First-principles data

[r²SCAN] RbSnCl3 (R-3), neutral Rb vacancy, 30-atom cell, from the pure elements: defect formation energy = 4.38 eV
[HSE] ScCo2C (P6222), neutral Co monovacancy, 36-atom cell, from the pure elements (remark: doubtful: it includes the strain energy of another functional's geometry): defect formation energy = 0.41 eV
[r²SCAN] TiPt4S3Se7 (P3m1), neutral antisite Se on the Pt sublattice (site 1 of 4), 45-atom cell, from the pure elements (remark: doubtful: it includes the strain energy of another functional's geometry): defect formation energy = 2.05 eV
[HSE] CdZn7S7Se (Pm), neutral S monovacancy (site 1 of 7), 32-atom cell, from the pure elements: defect formation energy = 4.07 eV
[r²SCAN-L] ZrRuAl (Cmcm), neutral Ru monovacancy, 36-atom cell, from the pure elements (remark: doubtful: it includes the strain energy of another functional's geometry): defect formation energy = 2.25 eV
[r²SCAN-L] Mg3Sc3Rh2 (P-62m), neutral Sc monovacancy, 24-atom cell, from the pure elements (remark: doubtful: it includes the strain energy of another functional's geometry): defect formation energy = 2.68 eV
[r²SCAN] YInSe2 (R-3m), neutral Se vacancy, 28-atom cell, from the pure elements: defect formation energy = 3.93 eV
[GGA-PBEsol] Hf3FeCo2 (P-3m1), neutral antisite Hf on the Fe sublattice, 36-atom cell, from the pure elements: defect formation energy = 2.47 eV
[rev-vdW-DF2] Mg4Ga2N (I41/amd), neutral N interstitial, 28-atom cell, from the pure elements (remark: doubtful: it includes the strain energy of another functional's geometry): defect formation energy = -0.56 eV
[GGA-PBEsol] YSc4In3N8 (C2/m), neutral N monovacancy (next to 2 In and 4 Sc), 32-atom cell, from the pure elements: defect formation energy = 2.55 eV
[PET-OMat-S (machine-learned potential)] Pd4Ni5 (I4/mmm), neutral Ni monovacancy (next to 8 Ni and 4 Pd), 27-atom cell, Ni-rich: defect formation energy = 1.07 eV
[SevenNet-l3i5 (machine-learned potential)] Nb11Mo (C2/m), neutral Nb monovacancy (site 5 of 5), 36-atom cell, Mo-rich: defect formation energy = 2.68 eV